Calculated properties

HSE06-D3(BJ)//r2SCAN+rVV10 gives the reaction Ga(CH3)3(g) → Ga(CH3)2* + CH3* (dissociative adsorption) at the two atoms of one dimer (bare As and bare As) on bare GaAs(001)-β2(2×4) (dimer in the top layer, surface cell of 2.55 nm²) (remark: not checked against measurements) an adsorption energy before reaction (negative if bound) of -0.76 eV and a reaction energy relative to the separated reactants of -1.46 eV. ωB97M-V//ωB97X-D3(BJ) gives the gas-phase ion-pair formation e⁻ + RhMe(CO)4 → RhMe(CO)3⁻ + CO⁺ + e⁻ (remark: not checked against measurements) a 0 K thermochemical threshold energy of 13.82 eV.